DFT results

CoNiSi2 (space group P21) by r2SCAN meta-GGA -> mean distance from Ni to its 13 nearest neighbours 2.529 Å